DFT results

a free-standing (100) film of 6 cation layers cut from polar orthorhombic (Pca21) ZrO2, polar axis c, with 3 H2O taken up on each face per 26 Å² cell; r2SCAN+rVV10 (remark: not checked against measurements; some molecules are loosely bound and turn easily; sensitive to the arrangement of H); effective coordination number in cation layer 1 (counted from the face with the higher vacuum level): 6.8; effective coordination number in cation layer 2 (counted from the face with the higher vacuum level): 6.8; effective coordination number in cation layer 3 (counted from the face with the higher vacuum level): 6.8; effective coordination number in cation layer 4 (counted from the face with the higher vacuum level): 6.8; effective coordination number in cation layer 5 (counted from the face with the higher vacuum level): 6.8; effective coordination number in cation layer 6 (counted from the face with the higher vacuum level): 6.8
vacuum-separated Hf0.5Zr0.5O2 (010) slab containing 2 cation planes and constructed from the non-centrosymmetric orthorhombic structure (space group Pca2_1), polar axis along c, alternating Hf and Zr planes, clean surfaces; r2SCAN+rVV10 (remark: not checked against measurements; the film left that phase as it relaxed, and what it became depends on the search); effective coordination number in cation layer 1 (counted from the surface, mean of both faces): 5.3
a free-standing (110) film of 12 cation layers cut from monoclinic (P21/c) HfO2, bare; r2SCAN+rVV10 (remark: not checked against measurements); effective coordination number in cation layer 1 (counted from the surface, mean of both faces): 5.3; effective coordination number in cation layer 2 (counted from the surface, mean of both faces): 6.5; effective coordination number in cation layer 3 (counted from the surface, mean of both faces): 6.7; effective coordination number in cation layer 4 (counted from the surface, mean of both faces): 6.7; effective coordination number in cation layer 5 (counted from the surface, mean of both faces): 6.8; effective coordination number in cation layer 6 (counted from the surface, mean of both faces): 6.8